Computed values

When the reaction Ru(cymene)(chd)* → Ru(cyclo[CH2CHCHCHCHCH])(cymene)* + H* on Ru(0001) (chd: 1,3-cyclohexadiene, cymene: p-cymene) is calculated with harmonic transition-state theory on r²SCAN+rVV10//rev-vdW-DF2 (remark: the same calculation in rev-vdW-DF2 missed its lab check on barriers; an adsorbate's ring lies on the surface, and has nearly left its metal), the common logarithm of the rate constant of the back reaction in s⁻¹ per site, at 300 °C and unit coverages is -20.2.
We ran DFT-r2SCAN on WC (#187) (WC-type, (11-20)[0001] shear, other stress components relaxed) and found that its W-C bond length (most elongated bond of this type) under a shear strain of 17.5% is 2.409 Å, its W-C bond length (most elongated bond of this type) under a shear strain of 21% is 2.458 Å, its W-C bond length (most elongated bond of this type) under a shear strain of 24.5% is 2.509 Å and its W-C bond length (most elongated bond of this type) under a shear strain of 28% is 2.561 Å.
When a Zn atom (bonded to 4 O at 1.91 to 2.02 Å) in amorphous In-Zn oxide (In:Zn = 1:5) (defect-free, quenched sample 5) is calculated with r²SCAN with semicore states (remark: such values missed their lab check; a learned potential made the glass), the C_Q (e²qQ/h) of ⁶⁷Zn is -15.5 MHz.
When Zn segregated at the Σ9 (114)[1-10] symmetric tilt grain boundary in fcc Cu (solute on the Cu site 0.6 Å away from the interface plane, boundary area of 1.08 nm² per solute atom) is calculated with DFT-r2SCAN (remark: this method missed its lab check), the energy of the segregated solute minus that of the solute on a substitutional site in bulk Cu is 0.00 eV.
When an F atom (bonded to In of the surface) of the adsorbed product of the step WF6 → WF5* + F* on bare InAs(110) (coverage 0.64 per nm²) is calculated with HSE06 ΔSCF on r²SCAN+rVV10 geometries (remark: its lab check passed, but had no case like this; the product may have lower forms), the EB(F 1s) (adsorbate-free surface E_vac = 0, calibrated to one experimental line) is 687.14 eV.
When the reaction Na-O + H2 → Na-H + H-O of one molecule with one Na-O bond in glassy Na2Si2O5 (at one 2.41 Å bond picked for a low transition state, with the attacked Na bonded to 4 O, and the leaving O to 1 Si and 4 Na at angles of 76°, 89°, 112° and 137° to the bond) is calculated with PBE0-D3(BJ) on r²SCAN+rVV10 geometries (remark: a learned potential made the glass), the theoretical band gap at Γ of the host cell before the molecule is added is 6.20 eV, the theoretical supercell band gap at Γ with the unreacted molecule nearby is 6.29 eV, the theoretical zone-centre energy gap of the cell at the reaction's saddle point is 4.88 eV and the theoretical supercell band gap at Γ in the product state is 4.72 eV.
When co-substituted orthorhombic Hf0.5Zr0.5O2 (space group Pbcn, No. 60) with 3.12% La occupancy of the cation sites and 1.56% H occupancy of the anion sites (fully relaxed, single Zr16Hf15LaO63H SQS) is calculated with r²SCAN+rVV10, the crystal volume per cation-sublattice site is 36.73 Å³.
When interstitial C in m-ZrO2 (μ_tot(q = +1) = 1 μB, μ_tot(q = 0) = 0 μB) is calculated with DFT-r2SCAN (remark: one charge is never the lowest (negative U)), the ΔQ (+1/0) is 1.96 amu^½ Å and the largest atomic displacement between the +1 and 0 charge states is 0.25 Å.